First-principles data

formula & space group & functional & result \\
\hline
SnVO$_{4}$ & P2/c & HSE06 & calculated minimum direct band gap 2.53 eV; ρ$_{calc}$ 6.07 g/cc; energy above the lowest-energy combination of other phases 49 meV atom⁻¹ \\
AgVCl$_{5}$ & C2/c & HSE06 & calculated E$_{g}$ 2.10 eV \\